Calculated properties

clean (001) face of TiSi2 in the C54 structure, surface Ti atom (bonded to 6 Si, and to O, Cl and Mo of the adsorbate; 0.1 Å above the adsorbate-free surface's top heavy atom) beside reacted MoOCl4 (split into Cl2Mo (on Si and Ti), O (on Si and Ti) and 2 × Cl (on Ti)), surface coverage 0.64 nm⁻² by RPBE ΔSCF on r2SCAN+rVV10 geometries (remark: its lab check passed, but had no case like this; the thin slab distorts; the surface is metastable, as it has a lower form; other products may be lower) -> Ti 2p3/2 relative binding energy (substrate line set to zero) 0.71 eV
Ru(acac)2(CO)2 adsorbed on Ru(0001) precovered with 5.0 O per nm², 1.59 nm² cell, acac: acetylacetonate by rev-vdW-DF2 -> Bader charge on the adsorbate (net) -0.64 e, Δφ on adsorption -1.33 eV, maximum harmonic vibrational wavenumber of the adsorbate 3115 cm-1
reaction AlH3(N(CH3)3)* → AlH2(N(CH3)3)* + H* on Al-terminated Al3Ti(110) precovered with 7.1 CH3 per nm², slab cell with a surface area of 1.4 nm² by RPBE//rev-vdW-DF2 (remark: the layer has a lower arrangement that the search missed; the layer rearranges into a higher form than its reference, and a lower one may exist; the search may have missed a lower arrangement of the layer; the layer is metastable) -> ETS relative to the gas-phase reactant 1.17 eV, difference in gas-referenced transition-state energy between the covered and clean surfaces (covered − clean) 1.64 eV
*SiH2(CH3)2 → *SiH(CH3)2 + *H over Co(0001) by RPBE//rev-vdW-DF2 (remark: it probably has a faster way to split; no saddle was found on the path; further bonds break past the saddle; the reactant is unbound in this method, so this means little; the top lies below the separated reactants or products) -> ΔE_max of the proposed path vs. adsorbed reactant -0.01 eV
monoclinic ZrO2 (P21/c, monoclinic), hydrogen-silicon pair (H_{i}–Si_{Zr}), charge 0, spin 1/2, about C1 symmetry, nucleus: O with 1 Si at 1.63 Å and 2 Zr at 2.13 to 2.24 Å, 1.63 Å from the atom with the most spin by PBEsol on HSE06 geometries (remark: this charge is never the stable one) -> isotropic ¹⁷O HFCC -42.5 MHz, uniaxial hyperfine constant b of the oxygen-17 nucleus (A∥ = a + 2b) -8.23 MHz, ¹⁷O quadrupolar coupling constant CQ -2.90 MHz, integrated spin magnetization in the atom's Voronoi volume 0.050 electrons
thermal ALD of PtSi on Si-terminated PtSi(011) (axes b < a < c) from Pt(CH3)2(cod), then Si2H6, doses: 10 Pa for 2 s then 100 Pa for 10 s, with 5 s purges, cod: 1,5-cyclooctadiene by a mean-field microkinetic model on rev-vdW-DF2 (worse than guessing on published processes) (remark: this model missed its lab check; growth from the precursor alone may be false; the model has no sink for the precursor's carbon, so any that stays limits growth; saturation is unsure, as dense layers rebuild the surface; no growth of PtSi; that may be false, as this functional puts deposition too far uphill) -> net Pt GPC at 200 °C 0.00 atoms/nm², net Si GPC at 200 °C 0.00 atoms/nm²
pristine (10-10)-oriented slab of wurtzite-phase ZnO, C atom (in CH3; bonded to 3 H, and to Zn of the surface) of the adsorbed product of the step InMe3 → InMe2* + Me*, surface coverage 0.75 nm⁻² by r2SCAN+rVV10 (remark: the product may have lower forms) -> shortest C–H bond length 1.09 Å, max. C-H bond distance 1.10 Å, C–Zn(surf) bond length 1.97 Å, height h above the top non-H atom of the adsorbate-free slab 2.1 Å
anation of [V(H2O)6]³⁺ by C2H3O2⁻ in aqueous medium to yield [V(C2H4O2)(OH)(H2O)4]²⁺ and H2O, ligand, in any protonation state: acetate by PBE0-D3(BJ)/SMD//B3LYP-D4 with no outer waters (remark: the same calculation in ωB97M-V/SMD missed its lab check; the method's mean absolute error on like measurements is 10.0 log units) -> log10 of the association constant at 25 °C 15.9
gas-phase ligand exchange MoO2(acac)2 + SiH(CH3)3 → MoH(O)2(acac) + Si(CH3)3(OC(CH3)(CHC(CH3)(O))), acac: acetylacetonate by ωB97M-V//ωB97X-D3(BJ) (remark: not checked against measurements) -> ΔH of reaction at 298 K 57.2 kJ/mol, reaction free energy ΔG at 100 °C and 1 bar 40.9 kJ/mol, reaction free energy ΔG at 200 °C and 1 bar 37.3 kJ/mol, reaction free energy ΔG at 300 °C and 1 bar 33.7 kJ/mol, reaction free energy ΔG at 400 °C and 1 bar 30.3 kJ/mol
wurtzite AlN (P63mc), Li on Al's site next to Ti on Al's site, charge 0, spin 1/2, about Cs symmetry, nucleus: Al with 4 N at 1.87 to 1.90 Å, 1.89 Å from the atom with the most spin by DFT-HSE06 (remark: the isotropic part lacks core polarization) -> isotropic component of the aluminum-27 hyperfine interaction -27.2 MHz, ²⁷Al dipolar hyperfine coupling b (A∥ = a_iso + 2b) 1.16 MHz
(100) surface of Si0.5Ge0.5 with each dimer capped by OH at silicon and H at germanium, the groups alternating sides along the row, O atom (in CO; bonded to C) of reacted CO (inserted into a surface Ge-Si bond), surface coverage 0.82 nm⁻² by PBEsol ΔSCF on r2SCAN+rVV10 geometries (remark: one random arrangement of the alloy; other products may be lower; less sure, as electrons probably drifted into a level that the hole pulls down) -> EB(O 1s) (adsorbate-free surface E_vac = 0, calibrated to one experimental line) 535.41 eV
SiH2I2 on freestanding 1L-WSe2, not dissociated, surface concentration 0.66E14 cm-2 by r2SCAN+rVV10 -> minimum non-bonding separation of adsorbate I from surface Se 4.00 Å, largest adsorption-induced change in I-Si bond length 0.003 Å, largest adsorption-induced change in Si-H bond length 0.003 Å
gaseous O3, name: ozone by binary-encounter-Bethe (BEB) theory on G0W0 levels//ωB97X-D3(BJ) (remark: not checked against measurements; spin-contaminated) -> total cross section for ionization by electron impact at 200 eV 3.99 Å², total cross section for ionization by electron impact at 500 eV 2.59 Å², total cross section for ionization by electron impact at 1000 eV 1.64 Å²
C_i point defect near the interface of a-Al2O3 on a-InGaZn4O7, 1.3 Å into the amorphous Al2O3 from interface 2, bonded to 2 O + 1 Zn at charge +2, bonded to 1 Al + 1 In + 2 O at charge 0 by DFT-r2SCAN (remark: one site in one model; shallow levels aren't counted; its depth differs with its charge) -> stable charge state across the a-InGaZn4O7 band gap 2 e
a-In–Ga–Zn–O with cation ratio In:Ga:Zn = 1:3:2, O atom (bonded to 2 In, 1 Ga and 1 Zn; 2.93 Å from the defect) at an O vacancy (charge 0; the missing O was bonded to 2 In, 1 Ga and 1 Zn; nearest metals In at 1.8 Å, Zn at 1.9 Å, In at 2.3 Å, Zn at 3.2 Å and Ga at 3.2 Å) by HSE06 on r2SCAN geometries (remark: such values missed their lab check; a learned potential made the glass; includes a lasting rearrangement of the glass) -> NQCC C_Q for ¹⁷O 2.57 MHz
(Ba, Ta)-codoped t-ZrO2 (P42/nmc) with dopants on 6.25% and 12.5% of cation sites, respectively, σ = 0, single SQS configuration, Zr26Ta4Ba2O64 by DFT-PBEsol (remark: the same calculation in r2SCAN+rVV10 missed its lab check; the tetragonal cell is distorted, and is tetragonal only on average) -> mean static dielectric constant at fixed strain 33.3, lowest principal static κ at fixed strain 31.4, intermediate principal low-frequency dielectric constant at constant strain, ionic plus electronic 32.7, largest principal static relative permittivity ε^S 35.8
HI on I-precovered Mo(321) (6.3 I/nm²), slab cell with a surface area of 1.11 nm² by rev-vdW-DF2 (remark: an adsorbed state may be short-lived) -> Bader charge on the adsorbate (net) -0.01 e, Δφ on adsorption -0.12 eV, maximum harmonic vibrational wavenumber of the adsorbate 1668 cm-1
amorphous Ga-Zn oxide (Ga:Zn = 1:1), Ga atom (bonded to 4 O; 3.68 Å from the defect) at an O vacancy (charge +2; the missing O was bonded to 2 Ga and 1 Zn; nearest metals Ga at 3.0 Å, Zn at 3.0 Å, Ga at 3.0 Å, Ga at 3.0 Å and Ga at 3.7 Å) by DFT-r2SCAN (remark: not checked against measurements; a learned potential made the glass; includes a lasting rearrangement of the glass; without the cell's charged background, about 0.2 eV higher per unit of positive charge; with the core hole its sign may differ) -> initial-state contribution to the Ga 1s binding energy shift from the average over Ga atoms in the defect-free film -0.11 eV, initial-state Ga 1s core-level binding energy shift relative to the same atom in the defect-free structure 0.08 eV
clean hexagonal La2O3(0001), etch step *OH + *OH → *O + H2O(g) (H2O forming from OH and a neighbouring OH; once the site has reacted with 2 HBr), A_cell = 1.20 nm² by r2SCAN+rVV10 (remark: the initial surface may have a lower form) -> highest occupied orbital energy of the initial slab on the absolute vacuum scale -6.45 eV, lowest unoccupied level of the slab relative to the vacuum level before reaction -2.28 eV
the aqueous cleavage of the Si-Si bond of SiH2(SiH3)-SiH3 (a cluster model of silicon) by HF2⁻, no further explicit waters, etchant at 1 mol/L, an alternative to the lowest path found, direct path with no adduct by LC-ωPBE-D3(BJ)/SMD//B3LYP-D4 (remark: this method missed its lab check; with so few waters the barrier may be far off) -> Gibbs free energy barrier at 25 °C (largest rise from the reactants or any preceding minimum) 95.6 kJ/mol
CH3 adsorbed at 5.7 CO nm⁻² precoverage on the Ni-terminated δ-Ni2Si(100) surface (axes b<a<c), slab cell with a surface area of 1.05 nm² by rev-vdW-DF2 -> Bader charge on the adsorbate (net) -0.57 e, Δφ on adsorption -0.13 eV, maximum harmonic vibrational wavenumber of the adsorbate 3032 cm-1
NbC (Fm-3m), Au on Nb's site by DFT-r2SCAN -> net Bader charge of gold 0.32 e, magnetic moment on the Au atom 0 μ_B, Ω_rel 3.4 Å^3, d_min(Au-C) 2.32 Å
protonolysis channel of the gas-phase ZrF4 + HN(CH3)2 reaction leading to Zr(N(CH3)2)F3 + HF by ωB97M-V//ωB97X-D3(BJ) (remark: this method missed its lab check on activation energies; the saddle lies below the separated products) -> enthalpy of the singlet transition state relative to the separated reactants at 298 K 75.4 kJ/mol
α-quartz GeO2 (P3121), P on Ge's site, charge +1, C2 symmetry, local vibrational mode: the 6th highest of 9, in a phonon gap by DFT-r2SCAN (remark: may lie within the host's longitudinal optical band) -> fractional contribution of a nearby germanium atom to the kinetic energy of the mode (lesser of 2 such contributions) 0.04, angle of the mode eigenvector to the crystallographic c axis at the defect's phosphorus atom 5 deg
pristine Cu(111), F atom (bonded to Sn, and to Cu of the surface; one of 3 alike) of intact adsorbed SnF4, surface coverage 1.14 nm⁻² by r2SCAN+rVV10 (remark: partly dissociated, with a bond stretched by over 18%) -> F–Sn bond length 2.10 Å, F–Cu(surf) bond length 2.01 Å, height h above the top non-H atom of the adsorbate-free slab 2.0 Å
orthorhombic IrSi (Pnma, orthorhombic), vacancy-assisted cobalt migration, at a Si lattice site with a paired Si vacancy, cell axes ordered b < a < c by RPBE on r2SCAN geometries (remark: the same calculation in r2SCAN missed its lab check; an upper bound) -> Ea for diffusion at constant cv 0.36 eV
amorphous In2O3, In atom (neighbours O at 2.11, 2.13, 2.15, 2.19, 2.20 and 2.20 Å; nearest metal In at 3.18 Å; 2.55 Å from the defect) at interstitial H (charge +1; as a hydroxyl; nearest metals In at 2.5 Å, In at 2.6 Å, In at 2.6 Å, In at 3.0 Å and In at 3.4 Å) by HSE06 on r2SCAN geometries (remark: such values missed their lab check, which had only other elements; a learned potential made the glass) -> quadrupole coupling constant C_Q of ¹¹⁵In 129 MHz, quadrupolar asymmetry 0.84
gas-phase dissociative ionization e⁻ + YH(NEtMe)2 → YH(NEtMe)⁺ (rearranged) + NEtMe + 2 e⁻ by ωB97M-V//ωB97X-D3(BJ) (remark: not checked against measurements) -> minimum energy thermochemically required for the reaction at 0 K 9.04 eV
reaction Rh(acac)(cod)* + O* → Rh(CH3C(O)CHC(CH2)O)(cod)* + OH* on Rh(111) precovered with 7.6 O per nm², 1.57 nm² cell, acac: acetylacetonate, cod: 1,5-cyclooctadiene by harmonic transition-state theory on optB88-vdW//rev-vdW-DF2 (remark: the same calculation in rev-vdW-DF2 missed its lab check on clean surfaces' barriers; the layer rearranges into a higher form than its reference, and a lower one may exist; the layer has a lower arrangement that the search missed; the search may have missed a lower arrangement of the layer; may be too fast, as any rise to the separated fragments isn't counted) -> log10 of the site-normalized forward rate constant in s⁻¹ at unit coverages, 200 °C -1.1, log10 of the site-normalized forward rate constant in s⁻¹ at unit coverages, 300 °C 1.3, log10 of the site-normalized forward rate constant in s⁻¹ at unit coverages, 400 °C 3.0
amorphous InGaZnO4 with 6.9 OH per nm², reaction OH* + H2O2 → OOH* + H2O (surface group's replacement), 1.16 nm² cell by r2SCAN+rVV10 (remark: not checked against measurements; one patch of a glass that a learned potential made) -> binding energy of the reactant to the surface (negative if bound) -1.37 eV, final-state energy with the by-product desorbed, referenced to the isolated reactants 0.01 eV, energy of reaction ΔEr at the most favourable site studied (reactants and products both separated) -0.25 eV, ΔE_rxn from separated reactants to products still adsorbed on the surface -1.01 eV, ΔE for desorption of the volatile product 1.02 eV
amorphous In-Ga-Zn oxide (In:Ga:Zn = 2:3:1), Ga atom (bonded to 4 O; 2.77 Å from the defect) at interstitial H (charge -1; as a hydroxyl; nearest metals Ga at 2.4 Å, Ga at 2.5 Å, In at 2.6 Å, Ga at 2.8 Å and In at 3.2 Å) by LAK on r2SCAN geometries (remark: such values missed their lab check; a learned potential made the glass; the structure isn't a minimum in HSE06; metals trap two of the electrons, and in HSE06 such forms are almost never as stable as charge +1) -> ⁷¹Ga quadrupolar coupling constant C_Q 18.9 MHz
iridium(111) carrying a quarter monolayer of oxygen in fcc hollows, (2×2), band of the bend of OH bonded to two Ir (mixed with the bend of CH bonded to two C and Ru; the lower in wavenumber of 2 such; one mode per cell) at the reacting site after the step RuCp2 → C10H9Ru* + H* (RuCp2 dissociates at a C-H bond of a ring), 1.0 nm² per periodic cell by r2SCAN+rVV10 (remark: such values missed their lab check in r2SCAN+rVV10; the product may have lower forms) -> harmonic normal-mode frequency 790 cm-1, harmonic vibrational frequency upon H-to-D isotopic substitution 591 cm-1